Pt3PdNb6Ta6 (R3, No. 146); OFR2 (remark: doubtful: it includes the strain energy of another functional's geometry); E_f -0.36 eV/atom
H8Mn3P2O12 (P21/c, No. 14); HSE06 (remark: not the ground state); volume per atom 9.5 A^3/atom
β-MoB, +1% biaxial strain in the (100) plane, other dimensions held; PET-MAD-S 1.6 (machine-learned potential); energy relative to the unstrained structure 3.771 meV atom⁻¹; ⟨σ∥⟩ (tension positive) 5.770 GPa
PbZn4Se5 (I-4m2); HSE06; theoretical lowest direct bandgap 2.006 eV
CaC2 (I4/mmm), -3.6% biaxial strain in the (110) plane, other dimensions held; PBEsol; average nearest-neighbour interatomic distance 1.647 Å; shortest Ca–neighbor distance in the first coordination shell 2.431 Å; maximum distance from Ca to its first-shell neighbors 2.776 Å
ZnGe3C2 (P3m1, No. 156); HSE06 (remark: doubtful); density of electronic states g(E) within roughly 0.2 eV on either side of the Fermi level 0.276 states/eV per atom
A15 PdV3 (Pm-3n, No. 223), +3.38% shear strain between [001] and [110]; AM05; density of electronic states g(E) within roughly 0.2 eV on either side of the Fermi level 1.618 states/eV per atom
zinc-blende HgO; PBEsol; E − E_rocksalt 18.83 meV atom⁻¹
Al2Ga3In2P7 (R3m, No. 160); MACE-MPA-0 (machine-learned potential); E_f -0.40 eV/atom
Ti3Ir (P4/mmm); GAM; aggregate compressional wave velocity VP 5.432 km/s; vt (polycrystal) 3.002 km/s; ΘD (elastic) 398.4 K; vs expt.: Ti3Ir (A15, Pm-3n): Debye temperature = 238 K
AlNi2Ca (P4/mmm, No. 123); r²SCAN+rVV10 (remark: doubtful); Fermi velocity averaged over the Fermi surface 4.073 10⁵ m/s
NpAlGa (P63/mmc); HISS (remark: doubtful: it includes the strain energy of another functional's geometry); E_rel (reference: P6/mmm ordering, 20% unlike pairs) 7.511 meV atom⁻¹
Ga2TeSe (P-6m2, No. 187); rSCAN; hole conductivity effective mass (directional harmonic mean) 0.248 m₀
CoZr2Si2 (Immm, No. 71); RPA@r²SCAN; E_f -0.84 eV/atom
Sn2CuPd9 (P4/mmm, No. 123), +2% uniaxial strain along [110], other dimensions held; r2SCAN; density of electronic states g(E) within roughly 0.4 eV on either side of the Fermi level 0.757 states/eV per atom; energy relative to the unstrained structure 4.075 meV atom⁻¹; axial stress under uniaxial loading (tensile positive) 4.216 GPa
Al5Mo (R-3c, No. 167); PBEsol+DMFT; highest long-lived on-site d-electron moment in the paramagnetic (PM) phase 0.027 μ_B; largest instantaneous d-shell moment m_inst 1.726 μ_B; quasiparticle mass enhancement factor m*/mb 1.051